[optB86b-vdW] Ba₂AgO₂F in R3̄m, No. 166: cell volume per atom = 22.3 A^3/atom
[HSE06 hybrid DFT] CaY₂InO in P4/mmm, No. 123: incompressibility = 75 GPa
[MACE-MPA-0 (machine-learned potential)] Cs₂RbIrCl₆ in Fm3̄m, No. 225: formation energy = -1.53 eV/atom
[MS-B86bl] LaNi3Cu2 in P6/mmm, -1.2% biaxial strain in the (0001) plane: computed E_gap = 0.00 eV; vs expt.: unstrained LaNi3Cu2 (Haucke compound, P6/mmm): band gap 0 eV (a metal, no gap)